First-principles data

According to MACE-MPA-0 (machine-learned potential), Hg4SSe2Te (Pmm2) has a softest optical mode frequency at q = 0 (negative if unstable) of 19.27 cm⁻¹.
At the r2SCAN level, Zn3Mg3S2Se4 (No. 8) (uniaxial ε_[010] = +2%, ε⊥ = 0) shows a softest optical mode frequency at q = 0 (negative if unstable) of 55.89 cm⁻¹.
According to optB88-vdW, GaNiTa (No. 216) (+1% (001) biaxial strain) has a softest optical mode frequency at q = 0 (negative if unstable) of 185.2 cm⁻¹.
According to PBEsol, Sn2Al3RhLa3 (No. 189) has a softest optical mode frequency at q = 0 (negative if unstable) of 81.63 cm⁻¹, a phonon contribution to the basal-plane electrical resistivity at 300 K of 52.89 micro-ohm cm, a c-axis electron-phonon resistivity at 300 K of 42.12 micro-ohm cm, an e-ph coupling constant of 0.257 and a 300 K electron mean free path of 6.967 nm.
Experimentally, unstrained AlP (F-43m) has a refractive index of 3.03 (near band-gap wavelength). Experimentally, unstrained AlP (zincblende, F-43m) has an electronic permittivity of 7.6 (300 K). According to PBEsol, AlP (No. 136) (biaxially strained by +3% in the (100) plane, cell otherwise fixed) has a softest optical mode frequency at q = 0 (negative if unstable) of 63.67 cm⁻¹, an orientationally averaged electronic relative permittivity εr,∞ of 8.195 and a directionally averaged long-wavelength refractive index of 2.863.
At the vdW-DF3-opt1 level, MnAl5 (P-62m) (+0.5% biaxial strain in the (0001) plane) shows a softest optical mode frequency at q = 0 (negative if unstable) of 161.7 cm⁻¹.
At the PET-OMAD-S (machine-learned potential) level, In2ScN3 (No. 44) shows a softest optical mode frequency at q = 0 (negative if unstable) of 102.1 cm⁻¹, an average lattice thermal conductivity at 300 K of 45.98 W/(m K) and a Tr(κL)/3 at 300 K with zero isotopic mass variance of 46.21 W/(m K).
According to r2SCAN, Cd5STe4 (Imm2) has a softest optical mode frequency at q = 0 (negative if unstable) of 29.92 cm⁻¹, an average lattice thermal conductivity at 300 K of 3.651 W/(m K) and a Tr(κL)/3 at 300 K with zero isotopic mass variance of 3.688 W/(m K).
According to PBEsol, Au3W (No. 47) has a softest optical mode frequency at q = 0 (negative if unstable) of 56.19 cm⁻¹.
At the MACE-MPA-0 (machine-learned potential) level, AuPt2Zn (I-4m2) (-2% biaxial strain in the (001) plane) shows a softest optical mode frequency at q = 0 (negative if unstable) of 66.91 cm⁻¹.
According to r2SCAN, Cd5S4Te (R3m) has a softest optical mode frequency at q = 0 (negative if unstable) of 22.46 cm⁻¹, an average lattice thermal conductivity at 300 K of 4.274 W/(m K), a κL (⊥ c, 300 K) of 5.082 W/(m K) and a Tr(κL)/3 at 300 K with zero isotopic mass variance of 4.386 W/(m K).
At the rVV10 level, 1T-VSe2 (No. 164) (uniaxial ε_[0001] = +2%, ε⊥ = 0) shows a softest optical mode frequency at q = 0 (negative if unstable) of 133.8 cm⁻¹.
At the HSEsol level, A15 IrMo3 (2.5 GPa) shows a softest optical mode frequency at q = 0 (negative if unstable) of 84.73 cm⁻¹.
According to PBEsol, B8 MgTe (+0.5% (0001) biaxial strain) has a softest optical mode frequency at q = 0 (negative if unstable) of 93.12 cm⁻¹, an orientationally averaged electronic relative permittivity εr,∞ of 9.079 and a directionally averaged long-wavelength refractive index of 3.013.
At the PBEsol level, CdLi2SiSe2Te2 (No. 5) shows a softest optical mode frequency at q = 0 (negative if unstable) of 45.03 cm⁻¹, an orientationally averaged electronic relative permittivity εr,∞ of 6.862 and a directionally averaged long-wavelength refractive index of 2.620.
At the r2SCAN level, NaKCs2OI2 (No. 71) shows a softest optical mode frequency at q = 0 (negative if unstable) of 24.23 cm⁻¹, an orientationally averaged electronic relative permittivity εr,∞ of 2.977 and a directionally averaged long-wavelength refractive index of 1.725.
At the PET-MAD-S 1.6+D3(BJ) (machine-learned potential) level, ordered RbCl0.25Br0.75 (No. 221) (uniaxial strain ε = +2.4% along [110]) shows a softest optical mode frequency at q = 0 (negative if unstable) of 31.98 cm⁻¹.
According to r2SCAN, TiGe2O6 (No. 162) (cell parameters taken from ZrGe2O6) has a softest optical mode frequency at q = 0 (negative if unstable) of -156.2 cm⁻¹, an orientationally averaged electronic relative permittivity εr,∞ of 5.742, a directionally averaged long-wavelength refractive index of 2.396 and a refractive index difference ne − no of 0.192.
According to r2SCAN, Zn4ScCa (No. 47) has a softest optical mode frequency at q = 0 (negative if unstable) of 92.31 cm⁻¹.
At the SevenNet-l3i5 (machine-learned potential) level, FeInLa2O6 (No. 148) (remark: not the ground state) shows a softest optical mode frequency at q = 0 (negative if unstable) of 51.55 cm⁻¹.
According to r2SCAN, Pd3Zr (No. 221) has a softest optical mode frequency at q = 0 (negative if unstable) of 134.6 cm⁻¹.
At the PBEsol level, Ti2Hf2CN3 (No. 25) shows a softest optical mode frequency at q = 0 (negative if unstable) of 130.3 cm⁻¹.
At the MACE-MPA-0 (machine-learned potential) level, Ag2SiTeO6 (No. 146) shows a softest optical mode frequency at q = 0 (negative if unstable) of 72.23 cm⁻¹.
According to PBEsol, LiCl (No. 186) has a softest optical mode frequency at q = 0 (negative if unstable) of 71.06 cm⁻¹.